First-principles data

1. CH₂OH(ad) on a Mo(110) slab preloaded with 2.3 acac ligands per nm², 1.75 nm² cell, acac: acetylacetonate: optB88-vdW//rev-vdW-DF2 (remark: the same calculation in rev-vdW-DF2 missed its lab check on clean surfaces; the layer has a lower arrangement that the search missed; the clean surface's cell may differ in width) adsorption energy relative to that on the clean surface (positive = destabilized) 0.56 eV
2. adsorbed HI on Rh(111) with preadsorbed Cl at 6.0 atoms/nm², 1.01 nm² surface supercell: rev-vdW-DF2 (remark: this method missed its lab check on clean surfaces; an adsorbed state may be short-lived) adsorption energy relative to that on the clean surface (positive = destabilized) -0.03 eV
3. HCOO(ad) on an Ir(211) slab preloaded with 1.6 acac ligands per nm², 1.82 nm² cell, acac: acetylacetonate: optB88-vdW//rev-vdW-DF2 (remark: the same calculation in rev-vdW-DF2 missed its lab check on clean surfaces; the layer rearranges into a lower form than its reference; the search may have missed a lower arrangement of the layer; the clean surface's cell may differ in width) adsorption energy relative to that on the clean surface (positive = destabilized) 0.01 eV
4. Rh(CH2CHCH2)(CO)2 adsorbed on Al/Rh-terminated RhAl(110) precovered with 15.8 Al per nm², 1.01 nm² cell: optB88-vdW//rev-vdW-DF2 (remark: the same calculation in rev-vdW-DF2 missed its lab check on clean surfaces; the surface itself rearranges; it binds differently on the clean surface) adsorption energy relative to that on the clean surface (positive = destabilized) 0.62 eV
5. Ru(CH2CHCHCH2) adsorbed on Ru(10-15) precovered with 8.9 O per nm², 1.35 nm² cell: RPBE//rev-vdW-DF2 (remark: the same calculation in rev-vdW-DF2 missed its lab check on clean surfaces; the layer rearranges into a higher form than its reference, and a lower one may exist; the search may have missed a lower arrangement of the layer; it binds differently on the clean surface) adsorption energy relative to that on the clean surface (positive = destabilized) 1.31 eV
6. SiH₃SiH₂ adsorbed on the Si-terminated Mo₃Si(110) surface precovered with 8.9 Si atoms/nm², 1.35 nm² surface supercell: r²SCAN+rVV10//rev-vdW-DF2 (remark: the same calculation in rev-vdW-DF2 missed its lab check on clean surfaces; an adsorbate has partly split) adsorption energy relative to that on the clean surface (positive = destabilized) 1.10 eV
7. SiH3SiH2 adsorbed on Ni-terminated δ-Ni2Si(100) (axes b < a < c) precovered with 22.9 Ni per nm², 1.05 nm² surface supercell: optB88-vdW//rev-vdW-DF2 (remark: the same calculation in rev-vdW-DF2 missed its lab check on clean surfaces; a pose with a barely broken bond is lower; an adsorbed state may be short-lived; a bond is so stretched that an adsorbate may be little more than its pieces) adsorption energy relative to that on the clean surface (positive = destabilized) -0.19 eV
8. Cu(dmap)2 adsorbed on Al-terminated θ-CuAl2(001) precovered with 1.6 dmap per nm², 1.83 nm² cell, dmap: 1-dimethylamino-2-propoxide: rev-vdW-DF2 (remark: this method missed its lab check on clean surfaces; the layer rearranges into a higher form than its reference, and a lower one may exist; a bond is so stretched that an adsorbate may be little more than its pieces; the clean surface was searched harder than the layer; it binds differently on the clean surface) adsorption energy relative to that on the clean surface (positive = destabilized) 1.45 eV
9. Al(CH₃)₃ adsorbed on Al-terminated RuAl(100) precovered with 3.1 (Cp) per nm², 1.61 nm² surface supercell: optB88-vdW//rev-vdW-DF2 (remark: the same calculation in rev-vdW-DF2 missed its lab check on clean surfaces; the clean surface's cell may differ in width; it binds differently on the clean surface) adsorption energy relative to that on the clean surface (positive = destabilized) 0.66 eV
10. SiH3CH3 adsorbed on Si-terminated MnP-type RhSi(011) (axes b < a < c) precovered with 4.4 CH2CHCH2 per nm², 1.58 nm² surface supercell: rev-vdW-DF2 (remark: this method missed its lab check on clean surfaces; it binds differently on the clean surface) adsorption energy relative to that on the clean surface (positive = destabilized) 0.19 eV
11. Ni(dmap)2 adsorbed on Ni/Si-terminated NiSi(111) precovered with 1.3 dmap per nm², 1.54 nm² cell, dmap: 1-dimethylamino-2-propoxide: RPBE//rev-vdW-DF2 (remark: the same calculation in rev-vdW-DF2 missed its lab check on clean surfaces; an adsorbed state may be short-lived) adsorption energy relative to that on the clean surface (positive = destabilized) 0.56 eV
12. WCl₆ adsorbed on Si-terminated tetragonal WSi₂(112) precovered with 4.8 CH₃ per nm², 1.24 nm² surface supercell: RPBE//rev-vdW-DF2 (remark: the same calculation in rev-vdW-DF2 missed its lab check on clean surfaces; includes a transfer of charge that depends on the cell, and is probably overstated; an adsorbed state may be short-lived; it binds differently on the clean surface) adsorption energy relative to that on the clean surface (positive = destabilized) 1.41 eV
13. SiH₂I₂ on Si-terminated NbSi₂(10-12) with a preadsorbed N(CH₃)₂ density of 3.9 × 10¹⁴ cm⁻², 1.53 nm² surface supercell: rev-vdW-DF2 (remark: this method missed its lab check on clean surfaces; an adsorbed state may be short-lived; it may split as it lands; an adsorbate has partly split; it binds differently on the clean surface) adsorption energy relative to that on the clean surface (positive = destabilized) 1.18 eV
14. AlH(CH₃)₂/Al₃Sc(111) (Al/Sc termination, Cp precoverage 3.0 nm⁻²), 2.03 nm² surface supercell: RPBE//rev-vdW-DF2 (remark: the same calculation in rev-vdW-DF2 missed its lab check on clean surfaces; the surface itself rearranges; an adsorbed state may be short-lived; may include a further rebuilding of the surface; the clean surface's cell may differ in width) adsorption energy relative to that on the clean surface (positive = destabilized) 0.59 eV
15. Si₃H₈ adsorbed on the Co/Si-terminated (100) surface of CoSi precovered with 3.2 Me-amd per nm², 1.56 nm² cell, Me-amd: N,N'-dimethylacetamidinate: RPBE//rev-vdW-DF2 (remark: the same calculation in rev-vdW-DF2 missed its lab check on clean surfaces; it may split as it lands; an adsorbate has partly split; an adsorbed state may be short-lived; the layer has a lower arrangement that the search missed; the clean surface's cell may differ in width) adsorption energy relative to that on the clean surface (positive = destabilized) 3.08 eV
16. adsorbed Al(CH₃)₂Cl on Al-terminated Al₃Ti(110) carrying 15.0 pre-adsorbed F per nm², 1.4 nm² surface supercell: r²SCAN+rVV10//rev-vdW-DF2 (remark: the same calculation in rev-vdW-DF2 missed its lab check on clean surfaces; the surface itself rearranges; the layer rearranges into a higher form than its reference, and a lower one may exist; an adsorbate has partly split; an adsorbed state may be short-lived; the layer has a lower arrangement that the search missed; may include a further rebuilding of the surface; it binds differently on the clean surface) adsorption energy relative to that on the clean surface (positive = destabilized) -0.06 eV
17. SiCl4 adsorbed on Si-terminated tetragonal MoSi2(112) precovered with 2.4 (CH3)3CN per nm², 1.65 nm² cell: optB88-vdW//rev-vdW-DF2 (remark: the same calculation in rev-vdW-DF2 missed its lab check on clean surfaces; the clean surface's cell may differ in width) adsorption energy relative to that on the clean surface (positive = destabilized) -0.05 eV